{"compound": "monoclinic ZrO2", "space_group": "P2_1/c", "system": "interstitial hydrogen (H_i), charge 0, spin 1/2, about C1 symmetry, nucleus: Zr with 7 O at 2.08 to 2.26 Å, 3.24 Å from the atom with the most spin", "method": "PBEsol on HSE06 geometries", "remark": "hardly checked against measurements for such a metal; this charge is never the stable one; much of the isotropic part may be the PAW potential's error; the isotropic part is numerically unsure by about 3 MHz; the orbital term is left out, and may be large; the isotropic part lacks core polarization", "isotropic ⁹¹Zr hyperfine coupling a [MHz]": 16.4}
{"compound": "ordered Hf0.5Zr0.5O2", "space_group": "Pc", "system": "substitutional fluorine on the oxygen site (FO), polar orthorhombic phase, Hf and Zr in alternate (001) planes, charge 0, spin 1/2, on the O site with 1 Hf and 2 Zr at a mean 2.11 Å, about C1 symmetry, nucleus: Zr with 7 O at 2.07 to 2.22 Å, 3.33 Å from the atom with the most spin", "method": "PBEsol on HSE06 geometries", "remark": "hardly checked against measurements for such a metal; much of the isotropic part may be the PAW potential's error; the isotropic part is numerically unsure by about 3 MHz; the orbital term is left out, and may be large; the isotropic part lacks core polarization", "isotropic ⁹¹Zr hyperfine coupling a [MHz]": 19.2}